We ran r²SCAN+rVV10 on Ag2InTe3 in Cc and found that its number of electrons in occupied 4d states per Ag atom is 9.8, its occupied Ag 4d band centre relative to EF is -4.04 eV, its number of electrons in occupied 5s states per In atom is 1.1, its occupied In 5s band centre relative to EF is -5.98 eV, its number of electrons in occupied 5p states per In atom is 1.7 and its number of electrons in occupied 5s states per Te atom is 1.8.
We ran r²SCAN+rVV10 on Na2Mg(H2P2O7)2·4H2O in P2_1/m and found that its number of electrons in occupied 1s states per H atom is 0.4, its occupied H 1s band centre relative to the VBM is -6.47 eV, its number of electrons in occupied 3p states per P atom is 1.1, its occupied P 3p band centre relative to the VBM is -5.24 eV, its number of electrons in occupied 2p states per O atom is 5.0 and its occupied O 2p band centre relative to the VBM is -2.83 eV.
We ran r²SCAN+rVV10 on C8H8FNO in Cc and found that its number of electrons in occupied 2p states per N atom is 3.7, its occupied N 2p band centre relative to the VBM is -6.13 eV, its number of electrons in occupied 2p states per F atom is 5.3 and its occupied F 2p band centre relative to the VBM is -6.18 eV.
When Mg(BH4)2 in F222 is calculated with r2SCAN, the number of electrons in occupied 2p states per B atom is 2.9, the occupied B 2p band centre relative to the VBM is -1.00 eV, the number of electrons in occupied 1s states per H atom is 1.0 and the occupied H 1s band centre relative to the VBM is -2.16 eV.
We ran r2SCAN on TaMnRuAl in P4mm and found that its number of electrons in occupied 5d states per Ta atom is 3.9, its occupied Ta 5d band centre relative to EF is -2.99 eV, its number of electrons in occupied 3d states per Mn atom is 5.8, its occupied Mn 3d band centre relative to EF is -2.33 eV, its number of electrons in occupied 4d states per Ru atom is 7.4 and its occupied Ru 4d band centre relative to EF is -3.04 eV.
When LiMoO2(PO4) in Pbcn is calculated with r2SCAN, the number of electrons in occupied 4d states per Mo atom is 3.4, the occupied Mo 4d band centre relative to the VBM is -4.39 eV, the number of electrons in occupied 3p states per P atom is 1.0, the occupied P 3p band centre relative to the VBM is -5.28 eV, the number of electrons in occupied 2p states per O atom is 4.9 and the occupied O 2p band centre relative to the VBM is -2.83 eV.
When C4H6ON2S2 in P-1 is calculated with r²SCAN+rVV10, the number of electrons in occupied 2p states per N atom is 3.4, the occupied N 2p band centre relative to the VBM is -5.84 eV, the number of electrons in occupied 3p states per S atom is 4.1 and the occupied S 3p band centre relative to the VBM is -2.72 eV.
When LaAg2Al in Pnma is calculated with r2SCAN, the number of electrons in occupied 3p states per Al atom is 2.5 and the occupied Al 3p band centre relative to EF is -2.24 eV.
We ran r²SCAN+U on InCrF6 in R-3 and found that its number of electrons in occupied 5s states per In atom is 0.4, its occupied In 5s band centre relative to the VBM is -6.46 eV, its number of electrons in occupied 5p states per In atom is 0.5, its occupied In 5p band centre relative to the VBM is -4.68 eV, its number of electrons in occupied 3d states per Cr atom is 3.8 and its occupied Cr 3d band centre relative to the VBM is -1.97 eV.
When SrCaMgSbAs in Cmc2_1 is calculated with r²SCAN+rVV10, the number of electrons in occupied 5s states per Sb atom is 1.8, the occupied Sb 5s band centre relative to the VBM is -8.48 eV, the number of electrons in occupied 5p states per Sb atom is 4.9, the occupied Sb 5p band centre relative to the VBM is -1.51 eV, the number of electrons in occupied 4s states per As atom is 1.8 and the occupied As 4s band centre relative to the VBM is -9.94 eV.
We ran r2SCAN on UFe2Ge2 in I4/mmm and found that its number of electrons in occupied 4s states per Ge atom is 1.3, its occupied Ge 4s band centre relative to EF is -9.25 eV, its number of electrons in occupied 4p states per Ge atom is 3.0 and its occupied Ge 4p band centre relative to EF is -3.31 eV.
When Fe3Sn2Ge in P6/mmm is calculated with r2SCAN, the number of electrons in occupied 3d states per Fe atom is 6.8, the occupied Fe 3d band centre relative to EF is -2.87 eV, the number of electrons in occupied 5s states per Sn atom is 1.4, the occupied Sn 5s band centre relative to EF is -8.23 eV, the number of electrons in occupied 5p states per Sn atom is 2.8 and the occupied Sn 5p band centre relative to EF is -4.01 eV.
When YZr2Zn3 in P4/mmm is calculated with r2SCAN, the number of electrons in occupied 4d states per Y atom is 2.6, the occupied Y 4d band centre relative to EF is -1.75 eV, the number of electrons in occupied 4d states per Zr atom is 3.5, the occupied Zr 4d band centre relative to EF is -1.62 eV, the number of electrons in occupied 3d states per Zn atom is 9.9 and the occupied Zn 3d band centre relative to EF is -7.21 eV.
When Tl4Y3BiS8 in R-3m is calculated with r²SCAN+rVV10, the number of electrons in occupied 6p states per Bi atom is 2.1, the number of electrons in occupied 3p states per S atom is 4.7 and the occupied S 3p band centre relative to the VBM is -2.55 eV.
When BaCuZnGa in R3m is calculated with r2SCAN, the number of electrons in occupied 5p states per Ba atom is 6.0, the occupied Ba 5p band centre relative to EF is -14.19 eV, the number of electrons in occupied 3d states per Cu atom is 9.8, the occupied Cu 3d band centre relative to EF is -3.26 eV, the number of electrons in occupied 3d states per Zn atom is 10 and the occupied Zn 3d band centre relative to EF is -7.57 eV.
We ran r2SCAN on IrCdTlH6 in P312 and found that its number of electrons in occupied 5d states per Ir atom is 8.1, its occupied Ir 5d band centre relative to the VBM is -1.84 eV, its number of electrons in occupied 4d states per Cd atom is 10, its occupied Cd 4d band centre relative to the VBM is -7.40 eV, its number of electrons in occupied 6s states per Tl atom is 1.9 and its occupied Tl 6s band centre relative to the VBM is -3.86 eV.
We ran r²SCAN+rVV10 on Cs4SrSn3Se9 in R3 and found that its number of electrons in occupied 5p states per Cs atom is 6.0, its occupied Cs 5p band centre relative to the VBM is -7.84 eV, its number of electrons in occupied 5s states per Sn atom is 1.2, its occupied Sn 5s band centre relative to the VBM is -7.54 eV, its number of electrons in occupied 5p states per Sn atom is 2.1 and its number of electrons in occupied 4p states per Se atom is 4.8.
When EuAgP in P6_3/mmc is calculated with r2SCAN, the number of electrons in occupied 5d states per Eu atom is 1.6, the number of electrons in occupied 4f states per Eu atom is 6.9, the occupied Eu 4f band centre relative to EF is -0.39 eV, the number of electrons in occupied 4d states per Ag atom is 9.7, the occupied Ag 4d band centre relative to EF is -5.92 eV and the number of electrons in occupied 3p states per P atom is 4.0.
When MgSc5Se8 in F-43m is calculated with r²SCAN+rVV10, the number of electrons in occupied 3d states per Sc atom is 1.6, the number of electrons in occupied 4p states per Se atom is 4.9 and the occupied Se 4p band centre relative to EF is -4.18 eV.
We ran r2SCAN on PdSnSb in F-43m and found that its number of electrons in occupied 4d states per Pd atom is 9.3, its occupied Pd 4d band centre relative to EF is -3.63 eV, its number of electrons in occupied 5s states per Sn atom is 1.6, its occupied Sn 5s band centre relative to EF is -6.95 eV, its number of electrons in occupied 5p states per Sn atom is 2.4 and its occupied Sn 5p band centre relative to EF is -3.61 eV.
We ran r²SCAN+rVV10 on Nb2VS6 in C2/m and found that its number of electrons in occupied 4d states per Nb atom is 3.9, its number of electrons in occupied 3d states per V atom is 3.8, its occupied V 3d band centre relative to EF is -2.12 eV, its number of electrons in occupied 3p states per S atom is 4.4 and its occupied S 3p band centre relative to EF is -3.37 eV.
When Ca3Pt2Au in Cmmm is calculated with r2SCAN, the number of electrons in occupied 5d states per Pt atom is 9.5, the occupied Pt 5d band centre relative to EF is -2.77 eV, the number of electrons in occupied 5d states per Au atom is 9.8 and the occupied Au 5d band centre relative to EF is -4.87 eV.
We ran r2SCAN on La5RhAg2 in Pnma and found that its number of electrons in occupied 5d states per La atom is 2.2, its occupied La 5d band centre relative to EF is -1.48 eV, its number of electrons in occupied 4f states per La atom is 0.1, its occupied La 4f band centre relative to EF is -1.59 eV, its number of electrons in occupied 4d states per Rh atom is 8.2 and its occupied Rh 4d band centre relative to EF is -2.97 eV.
When C7H3NF2 in P-1 is calculated with r²SCAN+rVV10, the number of electrons in occupied 2p states per C atom is 2.6, the occupied C 2p band centre relative to the VBM is -4.71 eV, the number of electrons in occupied 1s states per H atom is 0.7, the occupied H 1s band centre relative to the VBM is -5.34 eV, the number of electrons in occupied 2p states per N atom is 3.5 and the occupied N 2p band centre relative to the VBM is -2.84 eV.
We ran r2SCAN on Ti3Ni12Ga in P-6m2 and found that its number of electrons in occupied 3d states per Ti atom is 3.0, its occupied Ti 3d band centre relative to EF is -2.58 eV, its number of electrons in occupied 3d states per Ni atom is 8.8, its occupied Ni 3d band centre relative to EF is -1.98 eV, its number of electrons in occupied 4s states per Ga atom is 1.3 and its occupied Ga 4s band centre relative to EF is -7.66 eV.
When TlSr4Fe2O9 in Fmm2 is calculated with r²SCAN+U, the number of electrons in occupied 2p states per O atom is 5.2 and the occupied O 2p band centre relative to EF is -2.44 eV.
When C11H9Br3Cu2N2O2 in P-1 is calculated with r²SCAN+rVV10, the number of electrons in occupied 2p states per C atom is 2.7, the occupied C 2p band centre relative to the VBM is -5.34 eV, the number of electrons in occupied 2p states per O atom is 4.7, the occupied O 2p band centre relative to the VBM is -4.25 eV, the number of electrons in occupied 4p states per Br atom is 5.5 and the occupied Br 4p band centre relative to the VBM is -1.75 eV.
When V3W3Sn2 in R32 is calculated with r2SCAN, the number of electrons in occupied 5p states per Sn atom is 3.0 and the occupied Sn 5p band centre relative to EF is -4.13 eV.
When Rb5LiNiSi2O8 in C2/c is calculated with r²SCAN+U, the number of electrons in occupied 2p states per O atom is 5.2 and the occupied O 2p band centre relative to the VBM is -2.59 eV.
We ran r2SCAN on MgIrGa4 in Pmma and found that its number of electrons in occupied 5d states per Ir atom is 8.1, its occupied Ir 5d band centre relative to EF is -3.53 eV, its number of electrons in occupied 4s states per Ga atom is 1.1, its occupied Ga 4s band centre relative to EF is -6.74 eV, its number of electrons in occupied 4p states per Ga atom is 2.3 and its occupied Ga 4p band centre relative to EF is -3.98 eV.
When MnTh2N3 in Immm is calculated with r2SCAN, the number of electrons in occupied 3d states per Mn atom is 5.4, the occupied Mn 3d band centre relative to EF is -3.31 eV, the number of electrons in occupied 6d states per Th atom is 1.9, the occupied Th 6d band centre relative to EF is -3.86 eV, the number of electrons in occupied 5f states per Th atom is 0.6 and the occupied Th 5f band centre relative to EF is -2.94 eV.
When ScO in P6_3/mmc is calculated with r2SCAN, the number of electrons in occupied 3d states per Sc atom is 1.7, the occupied Sc 3d band centre relative to EF is -3.74 eV, the number of electrons in occupied 2p states per O atom is 5.0 and the occupied O 2p band centre relative to EF is -6.86 eV.